First-principles data

Crystal	Symmetry	System	Theory	Remark	Result	lab value
InAu2	Cmc21, no. 36	cadmium-on-indium substitution (CdIn), substitution level 1/12	DFT-PBEsol	-	N(E) within ~0.4 eV of EF 0.294 states/eV per atom	-
Pt5NiAs	Pmmm	-	DFT-HSE06	doubtful: the run may have ended in a false, metastable or unconverged electronic or spin state	N(E) within ~0.4 eV of EF 0.371 states/eV per atom; max. atomic spin moment ms 1.571 μ_B	-
PtSSe	P-3m1, no. 164	neutral platinum vacancy (VPt), 24-atom supercell, referenced to the pure elements	r2SCAN+D3(BJ)	-	E_f 3.8 eV	-
Ga5ZnO8	I-4m2, no. 119	neutral gallium vacancy (VGa) (4-fold site), 28-atom supercell, referenced to the pure elements	DFT-HSE06	doubtful: it includes the strain energy of another functional's geometry	E_f 1.6 eV	-
Sc2Te3	Immm	(010) surface, 14.4 Å film	DFT-PBEsol	-	electron affinity 4.7 eV	-
MoTiSi4	C2/m, no. 12	-	DFT-HSE06	doubtful: it includes the strain energy of another functional's geometry	heat of formation -0.3 eV atom⁻¹	-
2H-NbS2	P63/mmc	-	DFT-r2SCAN	doubtful: the cells may differ in a second way, such as a distortion that only some of them made, so their differences needn't come from the stated change	N(E) within ~0.4 eV of EF 0.693 states/eV per atom	-
CrAgSrSe3	P21/m, no. 11	-	PBEsol+DMFT	-	largest lasting magnetic moment of any d shell in the paramagnetic regime 3.314 μ_B; largest instantaneous d-shell magnetic moment 3.505 μ_B	-
KAlS2	C2	neutral K vacancy, 32-atom cell	DFT-HSE06	-	calculated largest energy gap near the Fermi level 4.375 eV; calculated energy separation between the highest filled and lowest empty states 0.000 eV	-
Hf5ZrRu6	Cmmm	(010) surface, 6.8 Å film	DFT-r2SCAN	-	mean nearest-neighbour distance 2.743 Å; vertical distance between the film's topmost and bottommost nuclei 4.577 Å; separation of the closest pair of atoms 2.694 Å	-
(100)-oriented TiNi surface	P21/m, no. 11	8.4 Å thick	DFT-r2SCAN	-	N(E) within ~0.2 eV of EF 0.800 states/eV per atom	-
Al5As4Sb	Cm, no. 8	germanium-on-arsenic substitution (GeAs) (site 2 of 2), substitution level 1/12	DFT (LDA)	doubtful: it includes the strain energy of another functional's geometry	substitution energy E_sub 1.7 eV	-
ZrNiAuAl	P-3m1	(10-10) surface, 3.7 Å film	HISS+SOC	-	work function Φ 3.7 eV	-
CsTl2NbTe4	I-42m	(001) surface, 13.5 Å film	DFT-HSE06	-	calculated smallest valence-to-conduction band gap at the same k-point 2.382 eV	-
CaLiCl3	R3c, no. 161	neutral lithium-on-calcium antisite defect (LiCa), 40 atoms/cell	DFT-HSE06	-	calculated largest energy gap near the Fermi level 6.885 eV; calculated energy separation between the highest filled and lowest empty states 0.156 eV; total magnetic moment per cell 1 μ_B; max. atomic spin moment ms 0.129 μ_B	-
BaH5O3Br	P4/nmm, no. 129	chlorine-on-oxygen substitution (ClO) (1-fold site), substitution level 1/12	r2SCAN+D3(BJ)-ATM	-	calculated largest energy gap near the Fermi level 5.054 eV; calculated energy separation between the highest filled and lowest empty states 0.000 eV	-
Sn3AuBa	I4mm, no. 107	-	DFT-PBEsol	-	N(E) within ~0.2 eV of EF 0.265 states/eV per atom	-
TlCaTeI	R3m, no. 160	neutral tellurium vacancy (VTe), 28-atom supercell, referenced to the pure elements	SevenNet-l3i5 (machine-learned potential)	doubtful: it includes the strain energy of another functional's geometry	E_f 2.3 eV	-
TaHf2Se6	R-3, no. 148	-	r2SCAN+D3(BJ)	-	N(E) within ~0.2 eV of EF 0.404 states/eV per atom	-
Hf2TiTe6	-	neutral Hf vacancy in a sheet, 27-atom cell	DFT-PBEsol	-	work function Φ 5.1 eV	-
(11-20)-oriented NiSr2Ge surface	R3m, no. 160	8.4 Å thick	DFT-PBEsol	-	specific surface energy 0.7 J/m²	-
HgCdSeTe	P-4m2, no. 115	arsenic-on-tellurium substitution (AsTe) (next to 4 Hg), substitution level 1/8	DFT-r2SCAN	-	substitution energy E_sub 1.0 eV	-
CuSeO4	P-1, no. 2	-	r2SCAN+D4	-	max. atomic spin moment ms 0.707 μ_B	CuSeO4 (Pnma): ordered moment 0.9 μB (for Cu, 7.2 K)
V2Sn	I4/mmm	(110) surface, 6.9 Å film	PET-OMat-S (machine-learned potential)	-	specific surface energy 1.3 J/m²	-